Computed values

According to HSE06, a (010)-oriented surface of monoclinic CuSnBiTe3 (space group P21/m) (8.5-Å-thick slab) (remark: doubtful: this k-mesh is coarse for a metal) has an ionization potential (IP) of 5.25 eV.

At the LDA level, Pt2Cu3 (space group P42/m) shows a density of states N(E) averaged over approximately E_F ± 0.4 eV of 0.647 states/eV per atom.

According to MACE-MPA-0 (machine-learned potential), RbAlSbH (space group R3m) has a V/N of 27.3 A^3/atom.

At the MACE-MPA-0 (machine-learned potential) level, a neutral tungsten antisite on the niobium site (W_Nb) in rhombohedral NbWTi2C4 (space group R-3m) (pure-element reservoirs, 32-atom supercell) shows a formation energy of 0.86 eV.

According to PBEsol, tetragonal Ba2IrRhSb2F2 (space group P-4m2) has a theoretical E_gap of 0.00 eV.

According to optB86b-vdW, a tellurium dopant on a phosphorus site (Te_P) (site 1 of 2) in monoclinic Al5P2As2Sb (space group Cm) (1 out of 10) (remark: doubtful: it includes the strain energy of another functional's geometry) has a substitutional energy of 1.39 eV.

At the PBEsol level, a (010)-oriented surface of orthorhombic AgInTiS3 (space group Cmcm) (15.1-Å-thick slab) (remark: doubtful: the k-mesh, or the interpolation on it, may be too coarse) shows a surface energy σ of 0.47 J/m2.

According to r2SCAN, trigonal Ta3VCr7Al (space group P3m1) has a unit-cell parameter a of 4.857 Å and a lattice constant c of 7.975 Å.

At the r2SCAN level, a neutral Co vacancy (site 4 of 4) in Mg3NbCo8 (space group P3m1) (36-atom cell, from the pure elements) shows a formation energy of 1.80 eV.

At the r2SCAN level, a selenium dopant on a bromine site (Se_Br) (next to 3 Mn) in rhombohedral MnFeBr4 (space group R-3m) (1 out of 16) (remark: doubtful: the cells may be in different spin or electronic states, so their differences needn't come from the stated change) shows a density of states N(E) averaged over approximately E_F ± 0.4 eV of 0.389 states/eV per atom.

According to OFR2, an iridium dopant on a gold site (Ir_Au) in beta-Ti3Au (1 out of 8) (remark: doubtful: it includes the strain energy of another functional's geometry) has a substitutional energy of -0.87 eV.

At the PBEsol level, hexagonal Mn3Sn (space group P63/mmc) shows a V/N of 13.2 A^3/atom.

According to HSE06, a neutral Ni vacancy (4-fold site) in La2Ni3IrGe4 (space group P4mm) (30-atom cell, from the pure elements) (remark: doubtful: it includes the strain energy of another functional's geometry) has a formation energy of 0.97 eV.

According to PBEsol, cubic MgHfIr2 (space group Fm-3m) has a V/N of 15.7 A^3/atom.

According to HSE06, a rubidium dopant on a cesium site (Rb_Cs) (next to 2 Cs and 8 I) in tetragonal Cs3LaI6 (space group P42/m) (1 out of 12) has a theoretical largest spacing between adjacent energy levels near the Fermi level of 4.352 eV and a theoretical E_LUMO − E_HOMO of 4.352 eV.

According to PBEsol, a neutral native rhodium interstitial (Rh_i) in monoclinic Sr2LaRh (space group Cm) (supercell of 36 atoms) (remark: doubtful: it relaxed to a cell whose proportions differ from the given one's by over 8%) has a density of states N(E) averaged over approximately E_F ± 0.4 eV of 0.731 states/eV per atom.